{"compound": "Rh4ZrY3", "space_group": "P4/mmm, tetragonal", "system": "under biaxial strain of -2% in the (001) plane", "method": "r2SCAN", "volume [Å^3/atom]": 19.0}
{"compound": "Mn2YGeSi", "space_group": "I4mm, tetragonal", "method": "PBEsol", "volume [Å^3/atom]": 15.6}
{"compound": "LiPd3La4", "space_group": "Pmm2, orthorhombic", "method": "HSE06", "remark": "doubtful: it includes the strain energy of another functional's geometry", "formation enthalpy [eV atom⁻¹]": -0.68}
{"compound": "Hg6Pb2Se4Te3S", "space_group": "Fmm2, orthorhombic", "method": "PET-OMat-S (machine-learned potential)", "remark": "without LO-TO splitting", "highest phonon wavenumber at q = 0 (without LO–TO splitting) [cm^-1]": 210}